compound & space group & system & method & remark & density of electronic states g(E) within roughly 0.2 eV on either side of the Fermi level [states/eV per atom] \\
\hline
GeSbTe3 & P21/m & - & r2SCAN+rVV10 & doubtful & 0.528 \\
TaNbNi2Al4 & Cm & - & r2SCAN+rVV10 & - & 0.716 \\
Ti2Te3 & C2/m & - & r2SCAN meta-GGA & - & 0.718 \\
NiAlP & F-43m & (110) surface, 15.4 Å film & DFT-LDA & - & 0.213 \\
Sn2Zn2LaMg2(11-20) surface & R-3m & 9.4 Å thick film & HSE06 hybrid DFT & - & 0.316 \\
ZnPt2SrGe & - & (100) thin film, roughly 9 angstroms thick, using the ordered phase's crystallographic axes, outermost platinum atoms replaced by nickel & BEEF-vdW & doubtful & 0.500 \\
SrNiAgGe & P4/nmm & (100) surface, 7.9 Å film & DFT-LDA & - & 0.496 \\
TaPt2 & I4/mmm & (001) surface, 8.4 Å film & r2SCAN+SOC & - & 0.746 \\